DFT results

- m-hafnium oxide, titanium-on-hafnium substitution, net magnetization 1 μB (q = +1), 0 μB (q = 0): DD-r2SCAN (remark: from an extrapolated curve; such values missed their lab check) structural relaxation energy of the q = +1 state from the atomic positions of the q = 0 state 1.29 eV, Huang-Rhys parameter for charge state +1, from the relaxed geometry of charge state 0 36